DFT results

| compound | symmetry | case | theory | remark | result |
|---|---|---|---|---|---|
| C-type yttria | - | germanium–nitrogen defect pair (Ge$_{\mathrm{Y}}$–N$_{\mathrm{O}}$), charge -2, on the Y site with 6 O at 2.28 Å, atom: Y with 5 O at 2.18 to 2.38 Å and 1 N at 2.36 Å, 2.4 Å from the defect | r²SCAN ΔSCF | such values missed their lab check, which had only other elements | Y 3d core-level shift relative to the same site in the perfect crystal -0.93 eV; Y 3d core-level shift with respect to the site-averaged pristine bulk value -0.95 eV; initial-state contribution to the Y 3d core-level shift relative to the same site in the perfect crystal -0.78 eV; core-hole screening component of the yttrium 3d XPS chemical shift vs. the same crystallographic site in the defect-free crystal -0.15 eV |
| monoclinic hafnia | P2$_{1}$/c | niobium–yttrium defect pair (Nb$_{\mathrm{Hf}}$–Y$_{\mathrm{Hf}}$), charge 0, atom: Y with 7 O at 2.15 to 2.33 Å, part of the defect | PBEsol ΔSCF on r²SCAN geometries | such values missed their lab check, which had only other elements | Y 3d XPS chemical shift vs. Y on the Hf site (q = -1) 0.32 eV |
| α-aluminum oxide | R$\bar{3}$c | yttrium–vacancy defect pair (Y$_{\mathrm{Al}}$–V$_{\mathrm{O}}$), charge 0, atom: Y with 9 O at 2.08 to 3.04 Å, part of the defect | r²SCAN ΔSCF | such values missed their lab check, which had only other elements | Y 3d XPS chemical shift vs. Y on the Al site (q = 0) -0.22 eV; Y 3d initial-state CLS vs. Y_Al (q = 0) 0.24 eV; final-state screening term in ΔE$_{B}$(Y 3d) relative to Y_Al(q = 0) -0.46 eV |